Simulation summary

formula, space group, system, theory, net magnetization [μ_B/atom]
Co4 Cu1 Ni3, "Pmmm, orthorhombic", "ε_[010] = +3%, uniaxial", PBEsol, 1.1